MoMn$_2$PtN (P4/mmm, #123) by r²SCAN + spin-orbit coupling → magnetic anisotropy constant 4.01 MJ/m³, magnetic anisotropy energy 0.81 meV per magnetic atom